r2SCAN with HSE06 band edges gives Sr3W2O9 [C2/c] (remark: only lower bounds) an n-type pinning energy below the conduction band minimum of -0.03 eV.